Calculated properties

When Sc-substituted rutile TiO2 (8-f.u. supercell, 2 Sc_Ti, 1 oxygen vacancy) (lowest arrangement found, (110) film clamped to the lattice of RuO2, space group Imm2, the ideal rutile cell's axes a ≤ b, single domain at 0 K and fixed strain) is calculated with DFT (LDA) (remark: the same calculation in r2SCAN+rVV10 missed its lab check; for one orientation of the dopants; undoped rutile TiO2 comes out much too soft), the lowest principal static permittivity is 19.2, the middle principal static permittivity is 36.1 and the highest principal static permittivity is 42.9. When the Al vacancy on Al-terminated L10 TiAl(111) (without reconstruction, thermodynamically most stable termination) is calculated with DFT-PBEsol (remark: the same calculation in r2SCAN missed its lab check on pure metals' adatoms; a lower form of the defect may exist; this ideal face wouldn't be stable in equilibrium), the migration barrier (along [1-10]) is 0.81 eV and the migration barrier (across [1-10]) is 0.81 eV. We ran B2GP-PLYP-D3(BJ)//ωB97X-D3(BJ) on the gas-phase DEA reaction GeClI3 + e⁻ → GeClI2 + I⁻ (remark: not checked against measurements) and found that its thermochemical threshold energy at 0 K is -0.52 eV. When the hydrogen-nitrogen pair (H_i–N_O) in argutite (GeO2) (charge +1, spin 1/2, about Cs symmetry, nucleus: Ge with 5 O at 1.82 to 2.05 Å and 1 N at 1.90 Å, 1.9 Å from the atom with the most spin, mean of 2 alike) is calculated with r2SCAN on HSE06 geometries (remark: the isotropic part lacks core polarization), the isotropic ⁷³Ge hyperfine coupling a is 20.6 MHz and the axial ⁷³Ge hyperfine coupling b (A∥ = a + 2b) is 0.54 MHz. When [MoO3(C2H3O2)(OH)]²⁻(aq) (distorted trigonal bipyramidal, singlet, ligand bound by 1 carboxyl O; ligand, in any protonation state: acetate) is calculated with B3LYP-D4/C-PCM with no outer waters, the highest harmonic wavenumber is 3702 cm-1. We ran DFT-r2SCAN on an O atom (bonded to 2 Ga and 2 Zn; 3.35 Å from the defect) at an O vacancy holding one H (charge -1; as H on metal; the missing O was bonded to 1 In and 3 Zn; nearest metals In at 1.4 Å, Zn at 2.2 Å, Zn at 2.4 Å, Zn at 3.0 Å and In at 3.2 Å) in InGaZnO4 with an amorphous structure (remark: not checked against measurements; a learned potential made the glass; metals trap two of the electrons, and in HSE06 such forms are almost never as stable as charge +1; includes a lasting rearrangement of the glass; without the cell's charged background, about 0.2 eV higher per unit of positive charge; with the core hole its sign may differ) and found that its initial-state O 1s binding-energy shift (relative to its element's mean in the defect-free film) is -0.13 eV and its initial-state O 1s binding-energy shift (relative to the same atom without the defect) is -0.20 eV. We ran B3LYP-D4/C-PCM on the third transition state in the aqueous oxidation of the Ge-Si bond of Ge(SiH3)(OH)2-SiH3 (a cluster model of SiGe) by HO2⁻ (no further explicit waters, etchant at 1 mol/L, multistep oxidation; at this point: Ge-O forms and O-O breaks) and found that its Ge-Si distance (bond to the leaving group) is 4.894 Å, its magnitude of the imaginary frequency is 285 cm-1, its Ge-O distance (forming bond) is 2.777 Å and its angle between the forming bond and the bond to the leaving group is 22 degrees. When gaseous Al(SiMe3)Cl⁻ (singlet, anion of: chloro(trimethylsilyl)aluminium) is calculated with ωB97X-D3(BJ), the Al-Si distance is 2.548 Å, the Al-Cl distance is 2.293 Å and the Cl-Al-Si angle is 89 degrees. When an O atom (bonded to 4 In; 3.24 Å from the defect) at an O vacancy holding one H (charge -1; as H on metal; the missing O was bonded to 3 In; nearest metals In at 1.6 Å, In at 2.1 Å, Ga at 3.1 Å, In at 3.5 Å and In at 3.6 Å) in amorphous In-Ga oxide (In:Ga = 1:1) is calculated with HSE06 on r2SCAN geometries (remark: such values missed their lab check; a learned potential made the glass; it may ionize in a larger cell; metals trap two of the electrons, and in HSE06 such forms are almost never as stable as charge +1), the quadrupole coupling C_Q of ¹⁷O is 2.38 MHz. We ran r2SCAN+rVV10//rev-vdW-DF2 on the reaction Rh(cyclo[CCH2CH2CHCHCH2CH2CH])(acac)* → Rh(acac)* + cyclo[CCH2CH2CHCHCH2CH2CH]* on Rh(211) (acac: acetylacetonate) (remark: the same calculation in rev-vdW-DF2 missed its lab check; the barrier may be far too high, as the path may not begin at the reactant's lowest pose; DFT didn't follow the whole path; the slab's lower magnetic state isn't used) and found that its activation barrier from the adsorbed reactant is 0.97 eV. When a single Cu adatom on Cu(111) with Bi in a quarter of its top layer is calculated with r2SCAN+rVV10 (remark: not checked against measurements; the added element's arrangement is assumed), the hopping diffusion barrier in the easiest direction is 0.406 eV and the barrier for exchange with a surface atom is 0.705 eV. We ran r2SCAN+rVV10 on the reaction O-H* + O-InMe2* → (O)2InMe* + CH4 (later ligand exchange; following O-H* + InMe3 → O-InMe2* + CH4; the grafted In is bonded to one O and one OH of the surface) on hydroxylated α-Al2O3(0001), with 15.3 bridging OH per nm² (1.37 nm² cell) and found that its H-C distance at the transition state (a bond that the reaction forms) is 1.57 Å, its In-O distance at the transition state (a bond that the reaction forms) is 2.21 Å, its O-H distance at the transition state (a bond that the reaction breaks) is 1.13 Å, its In-C distance at the transition state (a bond that the reaction breaks) is 2.64 Å and its lower bound on the transition state's imaginary frequency is 758 cm-1. We ran DFT-r2SCAN on an H atom (of a hydroxyl; nearest O at 0.968 and 2.42 Å; its O has Ga at 1.92 Å (which has 4 O), Ga at 1.93 Å (5 O)) at interstitial H (charge +1; as a hydroxyl; nearest metals Ga at 2.5 Å, Ga at 2.6 Å, Ga at 2.9 Å, Ga at 3.0 Å and Ga at 3.3 Å) in Ga2O3 with an amorphous structure (remark: such values missed their lab check, which had only other elements; a learned potential made the glass) and found that its quadrupole coupling C_Q of ²H is 0.289 MHz and its field-gradient asymmetry η is 0.07. When the hcp Ru(0001) / 4 atomic planes of bcc Ta(110) / CsCl-type NiAl(110) junction (layers named in order from the bottom, domain matching 15:12:8 in surface cells, strain within 2.5%, close-packed rows offset in azimuth by 4° then 4° relative to the preceding layer) is calculated with DFT-r2SCAN (remark: this method missed its lab check; an idealized interface), the work of adhesion (between the lower Ru and the Ta) is 5.28 J/m² and the work of adhesion (between the Ta and the upper NiAl) is 3.62 J/m². We ran harmonic transition-state theory on rev-vdW-DF2 on the dissociation of adsorbed C2H4 into adsorbed CH2CH and H on W(110) (remark: this method missed its lab check on barriers) and found that its log10 of the forward rate constant in s⁻¹ (200 °C) is 11.0, its log10 of the forward rate constant in s⁻¹ (300 °C) is 11.4, its log10 of the forward rate constant in s⁻¹ (400 °C) is 11.7, its log10 of the backward rate constant in s⁻¹ (300 °C, per site at unit coverages) is 4.8 and its log10 of the reaction probability per collision from the gas (300 °C) is 0.0. When a Zn atom (bonded to 4 O; 3.95 Å from the defect) at an O vacancy (charge 0; the missing O was bonded to 3 In and 1 Zn; nearest metals In at 1.2 Å, Zn at 2.1 Å, In at 2.3 Å, In at 3.1 Å and In at 3.2 Å) in amorphous In-Zn-O with In:Zn = 1:2 is calculated with HSE06 on r2SCAN geometries (remark: such values missed their lab check; a learned potential made the glass; the structure isn't a minimum in HSE06), the quadrupole coupling C_Q of ⁶⁷Zn is 18.5 MHz. When aqueous [Ru(C3H4N2)2(H2O)4]³⁺ (octahedral, doublet, ligand bound by 2 ring N, protonated at ring N ×2; ligand, in any protonation state: imidazole) is calculated with ωB97M-V/SMD//B3LYP-D4 with no outer waters, the HOMO energy is -9.649 eV, the LUMO energy (may be a diffuse state) is -1.831 eV, the continuum solvation energy is -1658.2 kJ/mol and the dipole moment (about the center of mass) is 8.58 D. When the reaction H* + H* → H2(g) (recombinative desorption) at the two atoms of one dimer (Si-H and Si-H) on H-covered Si0.25Ge0.75(001)-2×1 (surface supercell of 2.51 nm²) is calculated with r2SCAN+rVV10 (remark: one random arrangement of the alloy), the H-H distance at the transition state (a bond that the reaction forms) is 0.96 Å, the Si-H distance at the transition state (a bond that the reaction breaks, shorter of two) is 1.69 Å, the Si-H distance at the transition state (a bond that the reaction breaks, longer of two) is 2.10 Å and the lower bound on the transition state's imaginary frequency is 817 cm-1. We ran transition-state theory on HSE06-D3(BJ)//r2SCAN+rVV10 on MoO2Br2 adsorbed on a full inhibitor layer of acetylacetone (enol) (bound by Hacac + NH2* → C5H7O2* + NH3; 3.4 per nm²) on a-Si3N4 with 4.3 NH2/nm² and 4.3 NH/nm² (surface cell area 1.16 nm², p = 10 Pa) (remark: not checked against measurements; one patch of a glass that a learned potential made; the slab has a lower form; with estimated vibrations) and found that its log10 of the equilibrium fractional coverage by the intact molecule, ignoring reactions (400 °C) is -5.8. We ran ωB97M-V//ωB97X-D3(BJ) on the gas-phase dissociative ionization e⁻ + CuH(vtms) → Cu(vtms)⁺ (rearranged) + H + 2 e⁻ (vtms: vinyltrimethylsilane) (remark: not checked against measurements) and found that its thermochemical threshold energy at 0 K is 8.89 eV. When the reaction NH3(g) → NH2* + H* (dissociative adsorption; NH2 goes to the Ga atom and H to the N atom) at two top atoms that surface each other across a trough (bare Ga and bare N) on clean GaN(10-10) (1.32 nm² cell) is calculated with transition-state theory on HSE06-D3(BJ)//r2SCAN+rVV10 (remark: r2SCAN+rVV10 missed its lab check on barriers), the log10 of the rate constant of crossing the barrier in s⁻¹ (from the adsorbed state, 700 °C) is 12.4, the log10 of the rate constant of crossing the barrier in s⁻¹ (from the adsorbed state, 900 °C) is 12.5 and the log10 of the rate constant of crossing the barrier in s⁻¹ (from the adsorbed state, 1100 °C) is 12.6. When Si-substituted SnO2 (P42/mnm, Sn-site dopant fraction x = 4.17%, N_Si = 1.1×10²¹ cm⁻³) (without spin-orbit coupling, periodic arrangement of neutral dopant atoms, undoped bulk r2SCAN cell dimensions) is calculated with TASK on r2SCAN geometries (remark: not checked against measurements), the number of free carriers per dopant in the host's bands is 0.00. We ran DFT-HSE06 on a near-interface O vacancy with 2 N substituted for 2 O beside it, for amorphous Al2O3 on amorphous InGaZnO4 (1.5 Å deep in a-InGaZnO4, measured from interface 1) (remark: one site in one model) and found that its net spin moment (charge state 0) is 0.00 μB. When the vacancy-nitrogen pair (Vac_Si–N_Si) in diamond cubic Si in Fd-3m (charge 0, spin 1/2, about Cs symmetry, nucleus: Si with 3 Si at 2.33 to 2.34 Å, with the most spin) is calculated with DD-PBE0 on HSE06 geometries, the net spin on the atom (in its Voronoi cell) is 0.491 electrons. We ran DFT-r2SCAN on polar orthorhombic (Pca21) Hf0.5Zr0.5O2 with Al on 6.25% of the cation sites and compensating vacancies on 1.56% of the O sites (film constrained in plane to the (001) net of the polar phase, biaxially strained by +3%, own lowest-energy orientation, alloy modeled by one Hf15Zr15Al2O63 SQS) (remark: not checked against measurements) and found that its energy relative to the monoclinic film is 77.8 meV per formula unit. We ran DFT-r2SCAN on a substitutional lanthanum impurity at the gallium site (La_Ga) in zinc-blende GaAs in F-43m (uncharged defect, lanthanum relaxed away from the ideal site) (remark: rough, as an atom is too loosely held to be harmonic) and found that its on-site force constant of La (softest direction) is 2.7 eV/Å², its on-site force constant of La (intermediate direction) is 12.9 eV/Å² and its on-site force constant of La (stiffest direction) is 12.9 eV/Å². We ran LC-ωPBE-D3(BJ)/SMD//B3LYP-D4 with no outer waters on the aqueous conversion of [MoO4]²⁻ to [MoO2(PO4)(OH)(H2O)]²⁻ by uptake of one neutral H3PO4 molecule (ligand, in any protonation state: phosphate) (remark: not checked against measurements, and ωB97M-V/SMD's mean absolute error on binding constants is 8.1 log units) and found that its log10 of the equilibrium constant at 25 °C is 7.0. When thermal ALD of IrAl on Al/Ir-terminated IrAl(110) from Ir(EtCp)(cod), then AlH(CH3)2 (doses: 10 Pa for 2 s then 100 Pa for 10 s, with 5 s purges, cod: 1,5-cyclooctadiene) is calculated with a mean-field microkinetic model on rev-vdW-DF2 (worse than guessing on published processes) (remark: this model missed its lab check; the model has no sink for the precursor's carbon, so any that stays limits growth; no growth of IrAl, with solid C favoured; that may be false, as this functional puts deposition too far uphill), the net Al growth per cycle (100 °C) is 0.00 atoms/nm², the net Ir growth per cycle (100 °C) is 0.00 atoms/nm², the net Al growth per cycle (200 °C) is 0.00 atoms/nm² and the net Ir growth per cycle (200 °C) is 0.00 atoms/nm². We ran PBE0-D3(BJ)//ωB97X-D3(BJ) on the reactant complex of the gas-phase oxidative addition Ru(C2H5)Cp(CO) + Si2H6 → Ru(C2H5)(SiH3)2Cp(CO) (S = 0) (remark: not checked against measurements) and found that its enthalpy at 298 K relative to the separated reactants is -103.6 kJ/mol. We ran HSE06 on r2SCAN geometries on an O atom (bonded to 2 In and 1 Ga at 1.80 to 2.12 Å) (the higher in coupling of 2 such) in a-InGaZnO (In:Ga:Zn = 2:2:1) (undefected host, quenched structure no. 2) (remark: such values missed their lab check; a learned potential made the glass) and found that its quadrupole coupling C_Q of ¹⁷O is 4.53 MHz. When the dissociation of adsorbed CH3C(C)C(CH)(CH3)O into adsorbed CH3C(C)C(C)(CH3)O and H on Ru(0001) is calculated with rev-vdW-DF2 (remark: not checked against measurements), the reaction energy (each species adsorbed separately) is -0.40 eV. When cyclo[C(CCH2)CHCHCHCH]* → cyclo[C(CCH2)CCHCHCH]* + H* on Ru/Si-terminated CsCl-type RuSi(110) is calculated with r2SCAN+rVV10//rev-vdW-DF2 (remark: not checked against measurements), the reaction energy (each species adsorbed separately) is -0.10 eV.